- ZnSnO2 in Imma: optB88-vdW formation energy -1.35 eV per atom
- WSi3O8 in C2: r2SCAN (remark: doubtful: it includes the strain energy of another functional's geometry) formation energy -2.55 eV per atom
- InGa5NAs5 in P3m1: r2SCAN (remark: doubtful: it includes the strain energy of another functional's geometry) formation energy -0.25 eV per atom
- KCu2AuO2 in Imm2: PBE formation energy -0.39 eV per atom
- Ge4SiC3 in P3m1: r2SCAN (remark: doubtful: it includes the strain energy of another functional's geometry) formation energy 1.13 eV per atom
- MoCo2 in Fd-3m: MACE-MPA-0 (machine-learned potential) formation energy 0.04 eV per atom
- CoF3 (cobaltic fluoride) in Pm-3m: r2SCAN (remark: doubtful: it includes the strain energy of another functional's geometry) formation energy -2.05 eV per atom; vs observed: CoF3 (R-3c): formation enthalpy = -790 kJ/mol (298 K)
- Sr2TiIrO6 in P4/mcc: MACE-MPA-0 (machine-learned potential) formation energy -2.52 eV per atom
- ZrSiO4 (zirconium(IV) silicate) in Imm2: PBE formation energy -3.03 eV per atom; vs observed: ZrSiO4 (zircon, I41/amd): formation enthalpy = -2033.4 kJ/mol (298 K)
- CaNb2O6 (calcium metaniobate) in Fm-3m: PBE formation energy -2.77 eV per atom; vs observed: CaNb2O6 (Pbcn): formation enthalpy = -3.0807 eV/atom (298 K)
- SiTeBr2 in C2/m: LDA (remark: doubtful: it includes the strain energy of another functional's geometry) formation energy -0.25 eV per atom
- ordered Sc0.8In0.2N in R-3m: PET-MAD-S 1.6 (machine-learned potential) formation energy -1.77 eV per atom
- PbO (plumbous oxide), 2D sheet: PBE formation energy -1.09 eV per atom
- Cd5Hg3S7Se in R3m: revPBE+D3(BJ) (remark: doubtful: it includes the strain energy of another functional's geometry) formation energy -0.47 eV per atom
- LuSc2AlN4 in I-4m2: r2SCAN formation energy -1.83 eV per atom
- Mn6AlBSb in P-6, spins ferromagnetic: LDA (remark: doubtful: it includes the strain energy of another functional's geometry) formation energy 0.09 eV per atom
- Co2NiPt2CuAl6 in Pmm2: PBEsol formation energy -0.67 eV per atom
- MgCd3Cu2O6 in P3m1: revTPSS (remark: doubtful: it includes the strain energy of another functional's geometry) formation energy -0.99 eV per atom
- LaMgSi in I41md: PBE formation energy -0.41 eV per atom
- Zr2TiN3 in C2/m, 50% unlike-species pairs, C2/m ordering: PET-OMat-S (machine-learned potential) formation energy -1.76 eV per atom
- AlBN2 in R32: LAK (remark: doubtful: it includes the strain energy of another functional's geometry) formation energy -1.04 eV per atom
- TaSbO5 in Pmc21: PBEsol formation energy -2.06 eV per atom
- CoPtGeSi in Pmn21: r2SCAN formation energy -0.43 eV per atom
- LaPdInO4 in I4mm: PBE formation energy -1.73 eV per atom
- IrCu3Al8 in C222: PET-OMAD-S (machine-learned potential) formation energy -0.30 eV per atom
- In2GaAlN4 in Cm: revPBE (remark: doubtful: it includes the strain energy of another functional's geometry) formation energy -0.19 eV per atom
- CaSrHf2O6 in Amm2: r2SCAN formation energy -3.56 eV per atom
- ordered PbSi0.25Ge0.75 in Pm: PBEsol (remark: doubtful: it includes the strain energy of another functional's geometry) formation energy 0.34 eV per atom
- MgZnTi2O6 in R3: PBE formation energy -2.64 eV per atom
- PbSiGe2 in Ima2, C2 order: r2SCAN (remark: doubtful: it includes the strain energy of another functional's geometry) formation energy 0.22 eV per atom
- BaSb2 in Pa-3: PBEsol formation energy -0.20 eV per atom
- GaAlO3 in Cm: PW91 formation energy -2.42 eV per atom